First-principles data

Task: estimate the PBEsol result for La₂Y₃ (#166).
Answer: formation energy 0.0 eV/atom

Q: What does PBEsol give for SrCa₂Zn₅Ga₄ (#5)?
A: The formation energy is -0.3 eV/atom.